Compound	Space group	System	Theory	Remark	Result
Mg2SiO4	P-3m1	Cu substituting for Mg (site 2 of 2), 1 in 12	DFT (PBEsol)	-	calculated gap between the highest occupied and lowest unoccupied levels 0.265 eV
niobium diphosphide	C2/m, #12	(1 1 0) face, 9.0 Å thick film	DFT (LDA)	doubtful: it includes the strain energy of another functional's geometry	surface formation energy 1.92 J/m²